DFT results

ScNbO₄ (space group I4̄m2), gap: HSE06, wavelength: 193, thickness: 500 by r2SCAN with independent particles and HSE06's gap, at long wavelengths => zero-frequency IPA refractive index n(0) 2.11, zero-frequency birefringence at the independent-particle level 0.006
NiMn₂O₄ (space group P4₁22), gap: HSE06, wavelength: 589, thickness: 500 by r2SCAN+U with independent particles and HSE06's gap, at long wavelengths => zero-frequency IPA refractive index n(0) 2.48, zero-frequency birefringence at the independent-particle level 0.029
Cu₂Hg₃Ga₂S₂Cl₆ (space group P1̄), gap: own, wavelength: 1064, thickness: 500 by r2SCAN with independent particles and HSEsol's gap, at long wavelengths => zero-frequency IPA refractive index n(0) 2.15, zero-frequency birefringence at the independent-particle level 0.650
perovskite BiInO₃ (space group Pna2₁), gap: HSE06, wavelength: 589, thickness: 500 by r2SCAN with independent particles and HSE06's gap, at long wavelengths => zero-frequency IPA refractive index n(0) 2.26, zero-frequency birefringence at the independent-particle level 0.065
Sc₃MoN₄ (space group P2/c), gap: HSE06, wavelength: 589, thickness: 500 by r2SCAN with independent particles and HSE06's gap, at long wavelengths => zero-frequency IPA refractive index n(0) 3.92, zero-frequency birefringence at the independent-particle level 0.528
Cs₂Sn₅Si₃B₁₆N₁₆F₂₄ (space group P1), gap: HSE06, wavelength: 589, thickness: 500 by r2SCAN with independent particles and HSE06's gap, at long wavelengths => zero-frequency IPA refractive index n(0) 1.60, zero-frequency birefringence at the independent-particle level 0.139
Si₂As₁₁ (space group P2/m), gap: HSE06, wavelength: 589, thickness: 500 by r2SCAN with independent particles and HSE06's gap, at long wavelengths => zero-frequency IPA refractive index n(0) 3.66, zero-frequency birefringence at the independent-particle level 0.510
ThMo₆Se₈ (space group R3̄), gap: HSE06, wavelength: 1550, thickness: 500 by r2SCAN+rVV10 with independent particles and HSE06's gap, at long wavelengths => zero-frequency IPA refractive index n(0) 3.96, zero-frequency birefringence at the independent-particle level 0.261